{"formula": "HZO (HfZrO4)", "sg": "Pc, No. 7", "case": "(Al_{Zr} + V_{O}) complex, polar orthorhombic phase, Hf and Zr in alternate (001) planes, charge +2, spin 1/2, on the O site with 2 Hf and 2 Zr at a mean 2.19 Å, about C1 symmetry, nucleus: Hf with 7 O at 2.02 to 2.34 Å, 2.34 Å from the atom with the most spin", "xc": "PBEsol on HSE06 geometries", "remark": "the isotropic part lacks core polarization", "A_iso(¹⁷⁷Hf) [MHz]": -6.44, "¹⁷⁷Hf anisotropic hyperfine parameter b (A∥ = a + 2b) [MHz]": 0.39}
{"formula": "NH2 adsorbed on Al/Rh-terminated RhAl(110)", "case": "surface cell area 1.01 nm²", "xc": "rev-vdW-DF2", "remark": "not checked against measurements", "average formation energy per adsorbate with respect to NH3 and H2 gases, 1.0 adsorbates/nm² [eV]": -0.51, "average formation energy per adsorbate with respect to NH3 and H2 gases, 4.0 adsorbates/nm² [eV]": -0.48, "average formation energy per adsorbate with respect to NH3 and H2 gases, 5.9 adsorbates/nm² [eV]": -0.46, "average formation energy per adsorbate with respect to NH3 and H2 gases, 7.9 adsorbates/nm² [eV]": -0.43, "average formation energy per adsorbate with respect to NH3 and H2 gases, 8.9 adsorbates/nm² [eV]": -0.30, "average formation energy per adsorbate with respect to NH3 and H2 gases, 9.9 adsorbates/nm² [eV]": -0.19}
{"formula": "one Si atom filling a single Al vacancy 4.2 Å beneath the Al/Ru-terminated (110) facet of RuAl", "xc": "RPBE on rescaled rev-vdW-DF2 geometries", "remark": "the same calculation in rev-vdW-DF2 missed its lab check on pure metals", "substitutional energy of Si at the Al site (μ_Si and μ_Al from the pure solids) [eV]": -0.36}
{"formula": "amorphous SiO2 with a methylated surface, used as a model of SiOCH, having 2.8 Si-CH3 and 1.4 OH per square nanometer", "case": "reaction O-H* + MoOCl4 → O-MoCl4(OH)*, 1.45 nm² supercell", "xc": "rev-vdW-DF2//r2SCAN+rVV10", "remark": "r2SCAN+rVV10 missed its lab check on barriers; one patch of a glass that a learned potential made; the slab may have a lower form", "activation barrier relative to the adsorbed state [eV]": 1.28, "E_TS − E(separated reactants) [eV]": 0.62}